First-principles data

beryllium metaphosphate [C2/m] was studied in r²SCAN+rVV10, where its static permittivity equals 3.6.